Computed values

r²SCAN+rVV10 run on a free-standing (011) film of 8 cation layers cut from polar orthorhombic (Pca21) Hf0.5Zr0.5O2, polar axis c, Hf and Zr in alternate planes, with 2 × (OH⁻ added on the positive face and H⁺ added on the negative face) per 37 Å² cell (remark: not checked against measurements) finished: effective coordination number (ECN) in cation layer 7, counting from the positively polarised face = 6.4, effective coordination number (ECN) in cation layer 8, counting from the positively polarised face = 4.9
harmonic transition-state theory on rev-vdW-DF2 run on CH₃CHCH_ad → CH₂CHCH_ad + H_ad on PtSi (011) (Si-terminated, axes b < a < c) (remark: this method missed its lab check on barriers) finished: base-10 logarithm of the forward reaction rate constant in s⁻¹ at 200 °C = 4.5, base-10 logarithm of the forward reaction rate constant in s⁻¹ at 300 °C = 5.8, base-10 logarithm of the forward reaction rate constant in s⁻¹ at 400 °C = 6.7, base-10 logarithm of the per-site reverse rate constant in s⁻¹ at 300 °C and unit coverages = 0.6
r2SCAN run on amorphous In-Ga-Zn oxide (In:Ga:Zn = 2:1:2), O atom (bonded to 3 In; 3.11 Å from the defect) at an O vacancy (charge 0; the missing O was bonded to 3 In and 1 Ga; nearest metals Ga at 1.6 Å, In at 1.9 Å, In at 2.4 Å, In at 2.4 Å and Ga at 3.5 Å) (remark: not checked against measurements; a learned potential made the glass; with the core hole its sign may differ) finished: O 1s binding energy shift without final-state effects, relative to the O average in the defect-free film = -0.33 eV, initial-state O 1s core-level shift (CLS) from the same atom's binding energy in the pristine structure = -0.18 eV
PBEsol on r²SCAN+rVV10 geometries run on (Ga, Nb) co-doped SrTiO₃ perovskite (1 Ga and 1 Nb on Ti sites per 4 f.u.), most stable configuration found, fully relaxed, P4 symmetry, pseudocubic a ≤ b ≤ c (remark: this method missed its lab check) finished: high-frequency dielectric constant along a = 5.53, high-frequency dielectric constant along b = 5.53, electronic (ion-clamped) permittivity along c = 5.52
harmonic transition-state theory on RPBE//rev-vdW-DF2 run on SiH₃SiH₂SiH₂* dissociation into SiH₃SiH₂* and SiH₂* on the Co/Si-terminated CoSi(100) surface (remark: an adsorbate has partly split; only an estimate, as no saddle converged) finished: base-10 logarithm of the forward reaction rate constant in s⁻¹ at 200 °C = 6.9, base-10 logarithm of the forward reaction rate constant in s⁻¹ at 300 °C = 8.0, base-10 logarithm of the forward reaction rate constant in s⁻¹ at 400 °C = 8.8
rev-vdW-DF2 on r²SCAN+rVV10 geometries run on SiO₂ glass with six Si atoms per OH group (represented by Si₃₆O₇₅H₆), reaction Si-OH + HCl → Si-Cl + H2O of one molecule with one Si-OH bond, at one 1.62 Å bond selected for a low transition-state energy, attacked Si coordinated by 4 O, leaving O by 1 H and 1 Si, Si–O–H angle 118° (remark: barely checked against measurements; the glass is a bond-switching model; probably about 0.2 eV too low, to judge by coupled cluster on molecules; a higher saddle may lie on the way) finished: energy of the transition state with respect to the separated reactants (free molecule and glass) = 0.66 eV, Ea (from the molecule's lowest state next to the bond) = 1.18 eV
r²SCAN-D4//ωB97X-D3(BJ) run on gas-phase dissociative ionization e⁻ + HfMeCl2 → HfMeCl + Cl⁺ + 2 e⁻ (remark: not checked against measurements) finished: thermochemical threshold Eth(0 K) = 18.52 eV
harmonic transition-state theory on RPBE//rev-vdW-DF2 run on Al–ligand bond scission in Al(CH₃CH(CH₂)CH₃)3* giving Al(CH₃CH(CH₂)CH₃)2* + CH₃CH(CH₂)CH₃* on the Al/Sc termination of Al₃Sc(111) (remark: the reactant is unbound in this method, so this means little) finished: base-10 logarithm of the forward reaction rate constant in s⁻¹ at 200 °C = 8.3, base-10 logarithm of the forward reaction rate constant in s⁻¹ at 300 °C = 8.9, base-10 logarithm of the forward reaction rate constant in s⁻¹ at 400 °C = 9.3
HSE06-D3(BJ)//r²SCAN+rVV10 run on hydroxylated α-Al2O3(0001), with 15.3 bridging OH per nm², reaction O-SiMe3* + TiCl4 → O-TiCl3* + SiMe3Cl (inhibitor's displacement; following O-H* + SiMe3(NMe2) → O-SiMe3* + HNMe2; the grafted Si is bonded to one O of the surface), 1.37 nm² cell (remark: not checked against measurements; other bonds change too) finished: energy barrier measured from the adsorbed state = 1.17 eV, ΔE‡ measured from the infinitely separated reactants = 0.40 eV, barrier for the back reaction of the adsorbed products = 0.86 eV, energetic span δE, max(Ej − Ei) with state j after state i, desorption included = 1.17 eV
harmonic transition-state theory on RPBE//rev-vdW-DF2 run on reaction Rh(Me-amd)* + O* → Rh* + CH3NC(CH3)(O)NCH3* on Rh(111), Me-amd: N,N'-dimethylacetamidinate (remark: the saddle is only one stage's, and another may be higher; the barrier may be too low, as DFT didn't follow the whole path; DFT didn't follow the whole path) finished: common logarithm of the rate constant of the forward reaction in s⁻¹ per site, at 200 °C and unit coverages = -0.5, common logarithm of the rate constant of the forward reaction in s⁻¹ per site, at 300 °C and unit coverages = 1.7, common logarithm of the rate constant of the forward reaction in s⁻¹ per site, at 400 °C and unit coverages = 3.2
rev-vdW-DF2 run on Al/Ni-terminated NiAl(110) with adsorbed NiI (remark: this method missed its lab check) finished: formation energy relative to Ni(s), HI(g) and H₂(g) = -0.82 eV
HSE06 ΔSCF on r²SCAN geometries run on amorphous InGaZnO4, Zn atom (with a share of the trapped electrons; neighbours O at 1.91 and 1.93 Å; nearest metal In at 2.62 Å; 4.95 Å from the defect) at interstitial H (charge -1; as a hydroxyl; nearest metals In at 2.6 Å, Zn at 2.6 Å, Ga at 2.7 Å, Ga at 2.8 Å and In at 3.0 Å) (remark: not checked against measurements; a learned potential made the glass; metals trap two of the electrons, and in HSE06 such forms are almost never as stable as charge +1; includes a lasting rearrangement of the glass; without the cell's charged background, about 0.2 eV higher per unit of positive charge) finished: Zn 2p core-level binding energy shift relative to the Zn average in the defect-free film = 0.26 eV
PBE0-D3(BJ)/SMD//B3LYP-D4 run on aqueous cleavage of the Al-O bond of Al(OH)2(H2O)-OSi(OH)3 (a cluster model of a silicate of Al) by NH2OH (by its O), pathway with the entering group first bound to the metal, at 1 M etchant with 3 more explicit waters (remark: this method missed its lab check; includes the metal's uptake of water; the metal may hold too few waters; forms with a further bridge, which can be much lower, were left out) finished: G_rel of the reactant complex (RC) at 25 °C, with the infinitely separated reactants set to zero = -37.5 kJ mol⁻¹, first transition-state free energy referenced to the reactants at infinite separation (aluminum–oxygen bond formation, 25 °C) = 6.5 kJ mol⁻¹, G(first intermediate) − G(separated reactants) at 25 °C (intermediate with the bond intact and a new non-water group on the metal) = -32.1 kJ mol⁻¹, free energy of the second transition state (2 hydrogen transfers) with respect to the isolated reactants at 25 °C = 20.2 kJ mol⁻¹, ΔG of the second intermediate vs. separated reactants (bond intact, new ligand other than H2O on the metal, 25 °C) = 1.7 kJ mol⁻¹, Gibbs free energy change from the isolated reactants to transition state 3 (aluminum–oxygen bond scission) at 25 °C = 8.4 kJ mol⁻¹
HSE06 on r²SCAN+rVV10 geometries run on 3-layer WSe₂ with AbA CaC AcA stacking, atomic planes listed from the bottom, A/B/C for anions and a/b/c for cations (remark: not checked against measurements) finished: computed E_gap = 1.7 eV
r2SCAN run on P21/m AuAl(010) under a thin melt-quenched TiN layer, layer of 44 atoms per nm², mean of 2 samples, 160 Å² surface cell, cell with β = 92° (remark: a learned potential made the layer) finished: mean Al-N bond length between added atoms and substrate = 1.98 Å, mean Al-Ti bond length between added atoms and substrate = 2.95 Å, mean Au-Ti bond length between added atoms and substrate = 3.01 Å
HSE06 on r²SCAN geometries run on SiC (F4̄3m), slip by 1/6[11-2] on (111), glide set, p = 2×10²⁰ cm⁻³ (remark: not checked against measurements) finished: γus (normal relaxation only) = 2978 mJ/m², γ-surface energy at the full slip vector, atoms relaxed only perpendicular to the slip plane = 3.2 mJ/m²
r2SCAN run on diffusion of the N vacancy in bulk WC-type TaN (remark: not checked against measurements) finished: migration energy = 4.31 eV
ωB97X-V run on gas-phase ligand-exchange TS for MoF₆ + AlI₃ → MoF₅I + AlFI₂, reaction step 2 of 2 on the singlet potential energy surface finished: unsigned imaginary frequency νi = 46 cm^-1, total Hirshfeld charge of the reactant 1 fragment = -0.06 e
PBE0-D3(BJ)//ωB97X-D3(BJ) run on gas-phase dissociative ionization e⁻ + SiCpCl2 → SiCl2 + Cp⁺ + 2 e⁻ (remark: not checked against measurements) finished: thermochemical threshold Eth(0 K) = 9.65 eV
LDA run on monoclinic (P21/c) ZrO2 with N on 3.12% of the anion sites and compensating vacancies on 1.56% of the O sites, clamped to the polar phase's (111) plane at +2% biaxial strain, in its own lowest orientation, Zr32O61N2 cell (remark: not checked against measurements) finished: smallest pseudocubic lattice constant = 4.932 Å, intermediate-length cell edge in the pseudocubic setting = 5.084 Å, largest of the three pseudocubic cell lengths = 5.297 Å
rev-vdW-DF2 run on Ru(EtCp)2 adsorbed on Ru(0001) precovered with 7.5 NH per nm², supercell area of 1.59 nm² (remark: this method missed its lab check on clean surfaces) finished: adsorbate binding energy (negative = attractive) = -1.08 eV
PBEsol with a finer k-mesh on r²SCAN+rVV10 geometries run on shorted FeCAP made of (001)-oriented Pca21 Hf₀.₅Zr₀.₅O₂ and Cu(111) electrodes, 8 cation layers, ordered cation arrangement, fcc copper pseudomorphic to the film, single ferroelectric domain, abrupt junctions, P relative to centrosymmetric cubic fluorite (remark: the same calculation in HSE06 missed its lab check) finished: electron barrier Φe at the interface with negative bound polarization charge = 1.75 eV, electron Schottky barrier height with polarization pointing toward the interface = 2.18 eV, Schottky barrier for holes ΦBp (P away from the contact) = 2.30 eV, p-type SBH (polarization into the interface) = 1.88 eV
rev-vdW-DF2//r²SCAN+rVV10 run on SiH3(NiPr2) adsorbed on amorphous HfO2 with 6.7 OH per nm², coverage 0.84 per nm², intact (remark: not checked against measurements; one small patch, and a learned potential made the glass) finished: electronic adsorption energy ΔE_ads, exothermic negative = -0.82 eV
r²SCAN+rVV10 on rescaled rev-vdW-DF2 geometries run on As-doped Pt(111) (one substitutional dopant, site 4.6 Å below the surface) (remark: the same calculation in rev-vdW-DF2 missed its lab check on pure metals) finished: substitution energy of As for Pt (As referenced to gas-phase AsH₃ minus 3/2 H₂, Pt to solid Pt) = -0.63 eV
r²SCAN+rVV10 run on zinc-blende InP, H_P center finished: shortest H–In bond length, q = +2 = 2.11 Å, off-center displacement of H (charge state +2) = 0.85 Å, shortest H–In bond length, q = 0 = 1.95 Å, off-center displacement of H (charge state 0) = 1.37 Å
ωB97X-D3(BJ) run on gas-phase reaction HfCl4 + Si(OSiH3)3 → HfCl3 + SiCl(OSiH3)3, second reactant: a molecular model of an E′ centre, which is a threefold Si with an unpaired electron; surface modeled: silica finished: ΔrS(298 K, 1 bar) = 2.9 J/(mol K), change in zero-point energy on reaction = 3.5 kJ mol⁻¹
ωB97M-V//ωB97X-D3(BJ) run on gas-phase dissociative electron attachment e⁻ + TiCpCl3 → TiCpCl2 + Cl⁻ (remark: not checked against measurements) finished: thermochemical threshold Eth(0 K) = -0.19 eV
PBEsol run on stack of monoclinic HfO2(010) between TiN(001) electrodes with 3.7 more O per nm², int. 2 (remark: one small model of the interface; the same calculation in HSE06 failed its lab check on electron barriers) finished: ΦB,p at the metal/oxide interface = 2.50 eV
r²SCAN+rVV10 run on cluster of 6 Ni atoms on W(110), putative global minimum, unreacted with the surface (remark: this method missed its lab check) finished: average adatom–adatom binding energy per atom of the cluster, isolated-adatom reference (positive = attractive) = 0.27 eV, detachment energy of one atom to an isolated adatom = 0.40 eV, energy per metal atom referenced to the bulk phase of the metal = -0.14 eV, Eb/n relative to isolated gas-phase atoms (positive = bound) = 4.99 eV, E_frag (4 + 2 atoms, fragments adsorbed) = 0.46 eV, E_frag (3 + 3 atoms, fragments adsorbed) = 0.46 eV
rev-vdW-DF2 run on pseudomorphic Ni film on Ir(110) (remark: the same calculation in r2SCAN+rVV10 missed its lab check on wetting) finished: differential formation energy per atom of monolayer 1, unstrained bulk metal reference (wetting if negative) = -0.41 eV, formation energy per atom of monolayer 2 relative to the unstrained bulk metal = 0.17 eV, excess surface energy of the monolayer-covered substrate over the bare substrate, bulk-metal reference = -0.62 J/m2, burial energy per atom of the first monolayer, below the substrate's top layer = 0.64 eV
optB88-vdW//rev-vdW-DF2 run on reaction Ru(tmm)(CO)* → Ru(CO)* + tmm* on Al-terminated RuAl(100), tmm: trimethylenemethane (remark: the same calculation in rev-vdW-DF2 missed its lab check; DFT didn't follow the whole path; an earlier saddle may be higher) finished: energy barrier for the surface reaction from the adsorbed initial state = 0.77 eV
HSE06 on r²SCAN+rVV10 geometries run on non-polar orthorhombic (Pbcn) HfO2 with Al on 12.5% of the cation sites and compensating vacancies on 3.12% of the O sites, with the dopants clustered on neighbouring sites, no external stress, supercell composition Hf₂₈Al₄O₆₂ (remark: not checked against measurements) finished: computed E_gap (counting any defect levels) = 5.7 eV